At the r2SCAN+rVV10 level, wurtzite GaN with Sb on 8.33% of the cation sites (stress-free, one quasi-random Ga44Sb4N48 cell) shows a mean atomic charge of Ga from Bader analysis of 1.66 e, a mean atomic charge of Sb from Bader analysis of 1.54 e and a mean atomic charge of N from Bader analysis of -1.65 e.

According to HSE06 on r2SCAN geometries, an O atom (bonded to 3 In and 1 Zn; 2.40 Å from the defect) at interstitial H (charge -1; as H on metal; nearest metals Zn at 1.6 Å, Zn at 1.7 Å, In at 2.7 Å, In at 3.4 Å and Ga at 3.6 Å) in amorphous mixed oxide of indium, gallium and zinc in the atomic proportions 5:1:6 (remark: such values missed their lab check; a learned potential made the glass; usually not the lowest form at this charge; includes a lasting rearrangement of the glass) has a ¹⁷O quadrupolar coupling constant C_Q of 2.88 MHz.

At the r²SCAN level, the bcc Mo Σ3[1-10](11 11 -4)/(1 1 16) ATGB (remark: not checked against measurements) shows a W_sep (work of separation) of 5.22 J/m².

At the r2SCAN ΔSCF on r2SCAN+rVV10 geometries level, a Hf atom (bonded to 4 Br, and to O of the surface) of intact adsorbed HfBr4 on dehydrated amorphous SiO2 surface exposing strained silicon atoms and bearing 1.4 free OH groups per square nanometer (surface concentration Γ = 0.69 nm⁻²) (remark: its lab check passed, but had no case like this; one small patch, and a learned potential made the glass; the surface is metastable, as it has a lower form; its calibration, in a metal, may not carry over; at best metastable, as a reacted form is lower; less sure for a transition metal in a compound) shows a Hf 4f7/2 core-electron binding energy (CEBE) from the adsorbate-free substrate's vacuum level on a scale anchored to one measured line of 23.21 eV.